Simulation summary

PBEsol ΔSCF on r²SCAN+rVV10 geometries gives a Cl atom (in Cl2HSi; bonded to Si, and to Zr of the surface; one of 2 alike) of reacted SiHCl3 (split into Cl2HSi (on O and Zr) and Cl (on Zr)) on clean (-111) face of ZrO2 in the monoclinic phase (adsorbate coverage of 0.75 per nm²) (remark: its lab check passed, but had no case like this; other products may be lower) a Cl 2p3/2 binding energy (referenced to the vacuum level of the adsorbate-free surface, calibrated to one measured line) of 205.50 eV.